DFT results

*CoH(PF3)4 → *Co(PF3)4 + *H on CoSi2(111) (Si-terminated) was studied in RPBE//rev-vdW-DF2 (remark: this method puts whole depositions too far uphill; the surface itself rearranges), where its surface reaction energy ΔE, each adsorbate in its own cell equals 0.64 eV.
Mo(110) under a methylated silica monolayer that faces it with 2 methyl groups and 2 hydroxyl groups per Si8O12 cell (mimicking a low-k dielectric surface) was studied in DFT (r2SCAN) (remark: not checked against measurements; an idealized interface), where its thermodynamic work of adhesion equals 0.065 J/m².
Within PBEsol on rescaled r2SCAN geometries, a free-standing 0.67 nm thick (110) film of Rh [Fm-3m] (5 atomic layers, with 9.8 O atoms/nm² adsorbed in an ordered layer on the top face, 300 K, current along [1-10]) (remark: not checked against measurements; functionals differ widely on its moments) is found to have a ballistic conductance per width G/W at -0.2 eV relative to the Fermi level of 13.4 G₀/nm, a ballistic conductance per width G/W at -0.1 eV relative to the Fermi level of 12.8 G₀/nm, a ballistic conductance per width G/W at +0.1 eV relative to the Fermi level of 11.0 G₀/nm and a ballistic conductance per width G/W at +0.2 eV relative to the Fermi level of 10.4 G₀/nm.
Within r2SCAN+rVV10, an anatase cell of 8 TiO2 units with 1 of its oxygen atoms replaced by sulfur (stress-free, space group P1, the ideal anatase cell's axes a ≤ b) (remark: not checked against measurements; functionals give different space groups) is found to have a lattice constant a of 3.778 Å, a length of lattice vector b of 3.849 Å, a unit-cell edge length c of 9.660 Å, a V per formula unit of 35.12 Å3 and a maximum deviation of the cell angles from 90° of 1.0 degrees.
The reaction Si-O + CH3OH → Si-OCH3 + H-O of one molecule with one Si-O bond in methylated silica glass (SiCOH) with three Si atoms for every two methyl groups (simulation cell Si27C18O45H54) (at a typical Si–O–Si linkage of 139°, breaking bond 1.62 Å, target Si bonded to 4 O, leaving O to 2 Si) was studied in r2SCAN on r2SCAN+rVV10 geometries (remark: barely checked against measurements; the glass is a bond-switching model; probably about 0.2 eV too low, to judge by coupled cluster on molecules), where its energy of the activated complex relative to the free gas and the bare glass equals 1.67 eV and its transition-state energy above the molecule's lowest state beside the bond equals 1.90 eV.
Within rev-vdW-DF2//r2SCAN+rVV10, the reaction Co(CH3COO)* → Co(CH3COO)(g) at the added Co atom (originally bonded to 3 Co) on Co(0001) with an adatom (A = 1.31 nm² per surface cell) (remark: not checked against measurements; its electronic state is in doubt) is found to have an energy change on desorption of the etch product of 4.17 eV.
Within scalar-relativistic PBE0, an isolated pair of neutral O and Mg atoms (lowest electronic state found, relative to the separate atoms) (remark: not checked against measurements) is found to have an interatomic potential at 0.3 Å of 1021.0 eV, an interatomic potential at 0.35 Å of 704.7 eV, an interatomic potential at 0.4 Å of 495.1 eV, an interatomic potential at 0.45 Å of 354.3 eV, an interatomic potential at 0.5 Å of 258.3 eV and an interatomic potential at 0.6 Å of 145.3 eV.
Within DFT (r2SCAN), an O vacancy (charge +1; the missing O was bonded to 1 In and 2 Ga; nearest metals Ga at 1.8 Å, In at 2.1 Å, Ga at 2.6 Å, Ga at 3.4 Å and Ga at 3.7 Å) in amorphous In-Ga-Zn oxide (In:Ga:Zn = 2:3:1) (remark: not checked against measurements; a learned potential made the glass; this form is never the stable one in HSE06) is found to have an rms width of the whole ESR spectrum from In, Ga and H hyperfine coupling of 168.7 mT, a standard deviation of the full EPR spectrum due to In, Ga and H hyperfine splittings excluding the largest-contributing nucleus of 39.4 mT and a participation ratio P of the spin distribution (~170-atom cell, whole cell = 1) of 0.054.